Computed values

Formula, Case, Functional, Remark, Result
(2×1) Ge(100) with one hydrogen atom chemisorbed on each atom of the surface dimers, "etch step (*Ge)2(*GeH)GeH + HF(g) + H2O(g) → (*Ge)(*GeH)GeHF + *GeH + H2O(g) (HF breaking the Ge-Ge back bond, with H2O as the proton's relay), cell area 1.28 nm²", HSE06-D3(BJ)//r2SCAN+rVV10 with a ωB97M-V cluster correction, not checked against measurements, pre-reaction coadsorption energy of the two molecules (negative values indicate binding) -0.72 eV; overall reaction energy (isolated reactants to isolated products) 0.40 eV; reaction energy from separated reactants to adsorbed products -0.04 eV; desorption energy of the gas-phase product 0.44 eV
H/Si(110) at a coverage of one H on every top-layer Si atom, "etch step (*Si)(*SiH)2SiH + HF(g) + H2O(g) → (*SiH)2SiHF + *SiH + H2O(g) (HF breaking the Si-Si back bond, with H2O as the proton's relay), cell area 1.25 nm²", RPBE//r2SCAN+rVV10, not checked against measurements, pre-reaction coadsorption energy of the two molecules (negative values indicate binding) -0.27 eV; overall reaction energy (isolated reactants to isolated products) -0.34 eV; reaction energy from separated reactants to separated products at the most favorable site found -0.41 eV; reaction energy from separated reactants to adsorbed products -0.35 eV; desorption energy of the gas-phase product 0.01 eV
α-cristobalite SiO2(101) with 4.9 single silanols per nm², "reaction O-AlMe2* + H2O + H2O → O-AlMe(OH)* + CH4 + H2O (co-reactant's ligand exchange; following O-H* + AlMe3 → O-AlMe2* + CH4; the grafted Al is bonded to one O and one OH of the surface), 1.63 nm² cell", HSE06-D3(BJ)//r2SCAN+rVV10, not checked against measurements; other bonds change too, "joint adsorption energy of the two molecules in the pre-reaction state, bound if negative -1.38 eV"
"Si0.5Ge0.5(100)-(2×1), with one H on each dimer atom", "etch step (*Ge)(*Si)SiF2 + HF(g) + H2O(g) → (*Si)SiF3 + *GeH + H2O(g) (HF breaking the Si-Ge back bond, with H2O as the proton's relay; once the site has reacted with 1 HF), at a site where one Si atom starts bonded to F at 1.60, F at 1.60, Si at 2.35, Ge at 2.38 Å, 1.22 nm² cell", r2SCAN+rVV10, not checked against measurements; one random arrangement of the alloy, "ΔE_co-ads of the two molecules prior to reaction (negative means binding) -0.85 eV; overall reaction energy, separated reactants to separated products -1.12 eV; reaction energy from the separated reactants to the adsorbed products, before desorption -1.19 eV; product desorption energy 0.07 eV"
β-Si₃N₄(0001) with NH₂ and NH coverages of 6.0 and 6.0 nm⁻², "etch step (*N)2(*NH)GeF + HF(g) + H2O(g) → (*N)2GeF2···*NH2 + H2O(g) (HF adding across the Ge-N back bond (to *NH), with H2O as the proton's relay; Ge in place of the reacting Si atom), cell area 1.50 nm²", HSE06-D3(BJ)//r2SCAN+rVV10 with a ωB97M-V cluster correction, not checked against measurements, pre-reaction coadsorption energy of the two molecules (negative values indicate binding) -1.13 eV; overall reaction energy (isolated reactants to isolated products) -0.01 eV; reaction energy from separated reactants to adsorbed products -0.62 eV; desorption energy of the gas-phase product 0.62 eV